First-principles data

r2SCAN+rVV10 run on Pca21-Zr0.75Hf0.25O2 90° domain wall (head-to-tail, (011) plane), a twin that exchanges b and c, by the operation (-a,c,b), cations ordered with one Hf in each 12-atom cell finished: ⟨d(Hf)⟩ in the domain interior = 2.145 Å, ⟨d(Zr)⟩ in the domain interior = 2.160 Å, average zirconium bond length at the domain wall = 2.181 Å, average hafnium bond length at the domain wall = 2.140 Å, mean bond length lav of Hf at the top of the barrier to domain-wall motion = 2.192 Å, mean bond length lav of Zr at the top of the barrier to domain-wall motion = 2.183 Å
r2SCAN+rVV10 run on Pca21-Hf0.5Zr0.5O2 90° domain wall (head-to-tail, (101) plane), a twin that exchanges a and c, by the operation (c,b,a), cations ordered in planes that alternate along b finished: ⟨d(Hf)⟩ in the domain interior = 2.144 Å, ⟨d(Zr)⟩ in the domain interior = 2.160 Å, average zirconium bond length at the domain wall = 2.186 Å, average hafnium bond length at the domain wall = 2.137 Å, mean bond length lav of Zr at the top of the barrier to domain-wall motion = 2.208 Å, mean bond length lav of Hf at the top of the barrier to domain-wall motion = 2.150 Å